Computed values

| formula | symmetry | method | electron effective mass m* [mₑ] |
|---|---|---|---|
| tetragonal NaAgPbF6 | P42nm, #102 | DFT (r2SCAN) | 0.74 |